Calculated properties

rVV10 gives Si₂H₂Cl₄ (P2₁/c, #14) (ε_[001] = +0.5%, uniaxial) an energy difference ΔE with respect to the unstrained lattice of 0.012 meV atom⁻¹ and a stress along the uniaxial loading direction (positive for tension) of 0.035 GPa.
r2SCAN gives rutile MgF₂ (P4₂/mnm, #136) ((110) plane strained biaxially by +2%) an energy difference ΔE with respect to the unstrained lattice of 6.749 meV atom⁻¹ and a half-trace of the in-plane stress tensor (compression negative) of 4.784 GPa.
LDA gives PtCo₄Nb (F-43m, #216) ((001) plane strained biaxially by +3%) an energy difference ΔE with respect to the unstrained lattice of 27.12 meV atom⁻¹ and a half-trace of the in-plane stress tensor (compression negative) of 11.35 GPa.
PET-OMat-S (machine-learned potential) gives GaY₄Mg₃ (P4/mmm, #123) ((001) plane strained biaxially by +4.5%) an energy difference ΔE with respect to the unstrained lattice of 16.88 meV atom⁻¹ and a half-trace of the in-plane stress tensor (compression negative) of 2.415 GPa.
r2SCAN predicts that Rb2KAs (P63/mmc) (+0.5% biaxial strain in the (0001) plane) has an energy difference ΔE with respect to the unstrained lattice of 0.185 meV atom⁻¹ and a half-trace of the in-plane stress tensor (compression negative) of 0.161 GPa.
HISS predicts that Al₄Pd₅Y (P4/mmm, #123) (ε_[100] = -1.5%, uniaxial) (remark: doubtful: differences from other cells or methods may come from unequal k-meshes, smearings or other settings) has an energy difference ΔE with respect to the unstrained lattice of 0.718 meV atom⁻¹ and a stress along the uniaxial loading direction (positive for tension) of -1.163 GPa.
PET-OMat-S (machine-learned potential) gives InLaS₂ (R-3m, #166) ((0001) plane strained biaxially by -3%) an energy difference ΔE with respect to the unstrained lattice of 12.21 meV atom⁻¹ and a half-trace of the in-plane stress tensor (compression negative) of -2.273 GPa.
EAM (force field) gives Au₉CuAg₂ (C2/m, #12) ((100)-plane biaxial strain: +1.5%, cell clamped out of plane) an energy difference ΔE with respect to the unstrained lattice of 7.563 meV atom⁻¹ and a half-trace of the in-plane stress tensor (compression negative) of 4.675 GPa.
PBEsol predicts that chalcopyrite ZnGeAs₂ (I-42d, #122) ((100) plane strained biaxially by +1%) has an energy difference ΔE with respect to the unstrained lattice of 1.205 meV atom⁻¹ and a half-trace of the in-plane stress tensor (compression negative) of 1.033 GPa.
PET-OMAD-S (machine-learned potential) predicts that BaTl2Se2O8 (R-3m) (+5.4% shear strain between [0001] and [11-20]) has an energy difference ΔE with respect to the unstrained lattice of 1.914 meV atom⁻¹ and a stress in shear of 0.659 GPa.
MACE-MPA-0+D3(BJ) (machine-learned potential) gives K2MnS2 (Ibam) (+0.75% uniaxial strain along [100]) an energy difference ΔE with respect to the unstrained lattice of 0.090 meV atom⁻¹ and a stress along the uniaxial loading direction (positive for tension) of 0.145 GPa.
PET-OMAD-S (machine-learned potential) predicts that InB₆N₄As₃ (Imm2, #44) ((010) plane strained biaxially by -0.8%) has an energy difference ΔE with respect to the unstrained lattice of 1.704 meV atom⁻¹ and a half-trace of the in-plane stress tensor (compression negative) of -3.304 GPa.
SCAN+rVV10 predicts that tetradymite-type Sb₂SeTe₂ (R-3m, #166) ((11-20) plane strained biaxially by -3%) has an energy difference ΔE with respect to the unstrained lattice of 13.27 meV atom⁻¹ and a half-trace of the in-plane stress tensor (compression negative) of -2.425 GPa.
PET-OMat-S (machine-learned potential) gives CuPdV₃ (I4mm, #107) ((001) plane strained biaxially by +3%) an energy difference ΔE with respect to the unstrained lattice of 16.08 meV atom⁻¹ and a half-trace of the in-plane stress tensor (compression negative) of 6.301 GPa.
BEEF-vdW predicts that Ga₄AgNi (P4/mmm, #123) (uniaxial strain ∥ [001]: -3%, transverse dimensions constant) (remark: doubtful) has an energy difference ΔE with respect to the unstrained lattice of 4.744 meV atom⁻¹.
PET-OMAD-S (machine-learned potential) gives CdAlAg₁₀ (C2/m, #12) ((010) plane strained biaxially by -2.25%) an energy difference ΔE with respect to the unstrained lattice of 8.912 meV atom⁻¹ and a half-trace of the in-plane stress tensor (compression negative) of -3.812 GPa.